With PET-OMat-S (machine-learned potential), we obtain for NbSnTeS2Se in Cm, monoclinic (remark: doubtful: it includes the strain energy of another functional's geometry) a formation energy referenced to the Pm phases of NbSnS3Se and NbSnTe3Se of 15.70 meV/atom.

Calculations on NbSnTe2SSe in Pm, monoclinic with PET-OMat-S (machine-learned potential) (remark: doubtful: it includes the strain energy of another functional's geometry) yield a formation energy referenced to the Pm phases of NbSnS3Se and NbSnTe3Se of 13.03 meV/atom.